HSE06 hybrid DFT gives oxygen-site carbon in α-aluminum(III) oxide (charge 0, spin 1, about C2 symmetry, nucleus: C with 4 Al at 1.94 to 2.09 Å, part of the defect and with the most spin) an isotropic ¹³C hyperfine coupling a of 19.8 MHz, an axial ¹³C hyperfine coupling b (A∥ = a + 2b) of -34.8 MHz, a net spin on the atom (in its Voronoi cell) of 1.432 electrons, a net s spin on the atom (in its PAW sphere) of 0.032 electrons and a net p spin on the atom (in its PAW sphere) of 0.756 electrons.

DD-PBE0 on HSE06 geometries gives the tungsten interstitial in 4H-carborundum (#186) (4H polytype, charge +1, spin 1/2, about C3v symmetry, nucleus: C with 4 Si at 1.88 to 2.00 Å and 1 W at 2.31 Å, 2.31 Å from the atom with the most spin, mean of 3 alike) an isotropic ¹³C hyperfine coupling a of -4.84 MHz, an axial ¹³C hyperfine coupling b (A∥ = a + 2b) of 0.32 MHz and a net spin on the atom (in its Voronoi cell) of 0.009 electrons.

DD-PBE0 on HSE06 geometries gives O on C's site next to a vacancy of C in C (Fd-3m) (charge -1, spin 3/2, about Cs symmetry, nucleus: C with 4 C at 1.53 to 1.55 Å, 2.35 Å from the atom with the most spin) (remark: the ground state is unsure) an isotropic ¹³C hyperfine coupling a of 12.1 MHz, an axial ¹³C hyperfine coupling b (A∥ = a + 2b) of 1.22 MHz and a net spin on the atom (in its Voronoi cell) of 0.032 electrons.

DD-PBE0 on HSE06 geometries predicts that substitutional gallium adjacent to the carbon interstitial in elemental silicon (charge 0, spin 1/2, about C2v symmetry, nucleus: C with 2 Si at 1.82 Å and 1 Ga at 1.92 Å, part of the defect and with the most spin) has an isotropic ¹³C hyperfine coupling a of 49.8 MHz, an axial ¹³C hyperfine coupling b (A∥ = a + 2b) of 48.3 MHz and a net spin on the atom (in its Voronoi cell) of 0.552 electrons.

HSE06 hybrid DFT predicts that oxygen-site carbon in monoclinic gallium sesquioxide (charge +1, spin 1/2, on the O site with 3 Ga at a mean 1.87 Å, about Cs symmetry, nucleus: C with 1 O at 1.45 Å and 3 Ga at 1.97 to 2.27 Å, part of the defect and with the most spin) (remark: this charge is never the stable one) has an isotropic ¹³C hyperfine coupling a of 86.1 MHz, an axial ¹³C hyperfine coupling b (A∥ = a + 2b) of 60.6 MHz, a net spin on the atom (in its Voronoi cell) of 0.609 electrons, a net s spin on the atom (in its PAW sphere) of 0.023 electrons and a net p spin on the atom (in its PAW sphere) of 0.325 electrons.

PBEsol on HSE06 geometries gives oxygen-site carbon in orthorhombic hafnium(IV) oxide (#29) (charge -1, spin 1/2, on the O site with 4 Hf at a mean 2.18 Å, about C1 symmetry, nucleus: C with 4 Hf at 2.13 to 2.21 Å, part of the defect and with the most spin) (remark: the electron may be partly the host's own) an isotropic ¹³C hyperfine coupling a of 32.5 MHz, an axial ¹³C hyperfine coupling b (A∥ = a + 2b) of 53.3 MHz and a net spin on the atom (in its Voronoi cell) of 0.614 electrons.